Calculated properties

Compound	System	Theory	Remark	Arithmetic mean of the H-Ge ICOHP over added H atoms bonded to 1 Ge [eV]	Average H–Ge ICOBI of added H atoms coordinated to 1 Ge
initially bare Ge(100), with buckled dimers (p(2×2)), after adsorbing 6.3 H per nm²	1.28 nm² cell	r2SCAN+rVV10	from a provisional projection	-6.06	0.93